At the DFT-r2SCAN level, amorphous CoZrAlSi (atomic ratio Co:Zr:Al:Si = 74:11:10:5) (remark: a learned potential made the glass) shows a density of 7.70 g/cm³.